## alpha-quartz silicon dioxide, Zn at the Si position (Zn_{Si}), net spin 2 μB at charge +2 and 1 μB at charge +1
HSE06 results
remark: it has rearranged away from the named sites; the same atoms are lower as another defect; the spin is unsure; the carrier changes its orbital on the way; a real capture probably passes through an excited state; from an extrapolated curve; such barriers missed their lab check, and real ones can be far lower
classical barrier for hole capture at charge state +1 (configuration-coordinate diagram): 0.28 eV
Marcus barrier for hole capture in charge state +1: 0.28 eV

## monoclinic hafnium dioxide, H–N complex (H_{i}–N_{i}), net spin 1 μB at charge -1 and 0 μB at charge -2, in a metastable form at charge -2
r2SCAN results
remark: one charge is never the lowest (negative U); the same atoms are lower as another defect; such barriers missed their lab check, and real ones can be far lower
classical barrier for electron capture at charge state -1 (configuration-coordinate diagram): 0.11 eV
Marcus barrier for electron capture in charge state -1: 0.14 eV

## hexagonal lanthanum(III) oxide, Mn at the La position (Mn_{La}), net spin 3 μB at charge +1 and 4 μB at charge 0, in a metastable form at charge +1
HSE06 results
remark: one charge is never the lowest (negative U); may be a broken-symmetry spin state; the host also self-traps holes; from an extrapolated curve; such barriers missed their lab check, and real ones can be far lower
classical barrier for hole capture at charge state 0 (configuration-coordinate diagram): 0.03 eV
Marcus barrier for hole capture in charge state 0: 0.04 eV

## 4H-carborundum in No. 186, N–H complex (N_{C}–H_{i}), on the quasi-cubic site of C, net spin 0 μB at charge +2 and 1 μB at charge +1
DD-r²SCAN results
remark: a lower electronic state was found; it has rearranged away from the named sites; one charge is never the lowest (negative U); the pair isn't bound at some charges; one vibration describes it poorly; from an extrapolated curve; such barriers missed their lab check, and real ones can be far lower
classical barrier for electron capture at charge state +2 (configuration-coordinate diagram): 0.01 eV
Marcus barrier for electron capture in charge state +2: 0.06 eV
Marcus barrier for hole capture in charge state +1: 0.00 eV

## InGaZnO4 in P2/m, Al on Ga's site next to a vacancy of O, with its cations ordered, on the O site with 1 Ga + 3 In neighbours at a mean 2.15 Å, net spin 0 μB at charge +2 and 1 μB at charge +1
HISS results
remark: one charge is never the lowest (negative U); the pair isn't bound at some charges; from an extrapolated curve; such barriers missed their lab check, and real ones can be far lower
classical barrier for electron capture at charge state +2 (configuration-coordinate diagram): 0.07 eV
Marcus barrier for electron capture in charge state +2: 0.09 eV
Marcus barrier for hole capture in charge state +1: 1.55 eV

## bixbyite In2O3 in Ia-3, S on O's site, net spin 0 μB at charge +4 and 1 μB at charge +3, in a metastable form at charge +4
HSE06 results
remark: the same atoms are lower as another defect; one charge is never the lowest (negative U); one vibration describes it poorly; the host also self-traps holes; such barriers missed their lab check, and real ones can be far lower
classical barrier for hole capture at charge state +3 (configuration-coordinate diagram): 0.66 eV

## sapphire (aluminium oxide), Sb at the Al position (Sb_{Al}), net spin 1 μB at charge -3 and 0 μB at charge -4, in a metastable form at charge -3
HSE06 results
remark: one charge is never the lowest (negative U); an unsure charge correction; the carrier changes its orbital on the way; such barriers missed their lab check, and real ones can be far lower
classical barrier for electron capture at charge state -3 (configuration-coordinate diagram): 0.07 eV
Marcus barrier for electron capture in charge state -3: 0.06 eV

## β-Si3N4 in P63/m, interstitial Fe, net spin 3 μB at charge -1 and 2 μB at charge -2, in a metastable form at charge -2
r2SCAN results
remark: such barriers missed their lab check, and real ones can be far lower
classical barrier for electron capture at charge state -1 (configuration-coordinate diagram): 0.01 eV
Marcus barrier for electron capture in charge state -1: 0.00 eV